Calculated properties

According to derived from HSE06, and from the study of a defect (r2SCAN, against HSE06's band edges), Sn substituting for Ga (Sn_Ga) in orthorhombic ordered Ba0.5Ca0.5Ga2O4 [No. 44] has a formation energy of the ionized donor at the CBM of 2.86 eV.

At the r2SCAN level, the (111) surface of CaLaGe3 [Fddd] shows a surface energy γ of 0.75 J/m².

According to r2SCAN, orthorhombic KDySiO4 [No. 62] has a calculated density of 4.84 g/cm^3 and a formation energy with respect to competing phases of 42 meV/atom.

According to r2SCAN+rVV10, orthorhombic NiBi [No. 51] has an enthalpy of formation of 0.05 eV atom⁻¹. In the lab, NiBi (P63/mmc) shows a formation enthalpy of -0.0404 eV/atom.

At the r2SCAN level, a (310)-oriented cubic Ni3IrN surface [No. 221] shows an electron work function of 4.95 eV.

At the r2SCAN level, hexagonal NdMn6Ge6 [No. 191] shows an enthalpy of formation of -0.24 eV atom⁻¹.

According to r2SCAN, tetragonal Ba3Lu2O5Cl2 [No. 139] has an electronic part of the relative permittivity at the r²SCAN level of 3.67.

According to r2SCAN, Ba2Pd3Ag8Cd6 [R-3m] has an enthalpy of formation of -0.26 eV atom⁻¹.

According to r2SCAN, orthorhombic CoGe3 [No. 64] has an enthalpy of formation of 0.09 eV atom⁻¹.

At the r2SCAN+rVV10 level, monoclinic K2Ti2O5 [No. 12] shows a magnetic moment per atom of 0.00 μB per atom.

According to r2SCAN, Ta6B4C5 [C2/m] has a cell volume per atom of 10.2 A^3/atom.

According to HSE06, Cu2BeSiSe2S2 [P1] has an enthalpy of formation of -0.66 eV atom⁻¹.

According to DD-RSH-CAM, as a correction to r2SCAN+rVV10, a (110)-oriented tetragonal ZnGaIO6 surface [No. 102] (against: GaN) has an ionisation energy (DD-RSH-CAM) of 10.71 eV and a depth of the DD-RSH-CAM conduction band minimum below the vacuum level of 6.72 eV.

According to r2SCAN, chalcopyrite MgGeP2 has a shear modulus of 35 GPa and an E of 91 GPa.

At the r2SCAN level, Ni2Sb [P4/nmm] shows an enthalpy of formation of -0.12 eV atom⁻¹.

According to r2SCAN, orthorhombic Mg5Ag9 [No. 51] has an enthalpy of formation of -0.15 eV atom⁻¹.

According to r2SCAN, a He interstitial defect (He_i) in monoclinic ordered Ge0.5Si0.5O2 [No. 5] has a binding energy Eb of one inserted He atom of -0.44 eV, a partial atomic volume of a single added He atom of 13.2 Å³ and a change in the cell's net magnetic moment due to a single helium interstitial of 0.00 Bohr magnetons.

According to r2SCAN+U, triclinic Mn4Sb2O9 [No. 2] has a ΔG_OH* of 0.85 eV, an overpotential for water oxidation to O₂ of 0.33 V and a reaction free energy of the OH* → O* step of 1.56 eV.

At the r2SCAN level, trigonal Ni6Ag3Zn2In13 [No. 156] shows an enthalpy of formation of -0.13 eV atom⁻¹.

At the HSE06 level, triclinic Na5Li(C2O4)3 [No. 2] shows a calculated band-gap energy of 4.96 eV.

According to r2SCAN, TaVC2 [I41/amd] has an enthalpy of formation of -0.58 eV atom⁻¹.

According to r2SCAN, Zr2Cu2Ga3 [Cmcm] has a cell volume per atom of 16.3 A^3/atom.

At the r2SCAN level, monoclinic Cd6Si2As5Cl5 [No. 5] shows a magnetic moment per atom of 0.00 μB per atom.

At the r2SCAN level, rhombohedral Ti2PSe2 [No. 166] shows a cell volume per atom of 19.9 A^3/atom.